amorphous In-Zn oxide (In:Zn = 1:3), O atom (bonded to 1 In and 3 Zn; 3.69 Å from the defect) at an O vacancy (charge 0; the missing O was bonded to 2 In and 2 Zn; nearest metals Zn at 1.8 Å, In at 2.2 Å, In at 2.2 Å, Zn at 2.4 Å and Zn at 3.1 Å) by HSE06 on r2SCAN geometries (remark: such values missed their lab check; a learned potential made the glass; it may ionize in a larger cell) → quadrupole coupling C_Q of ¹⁷O -2.70 MHz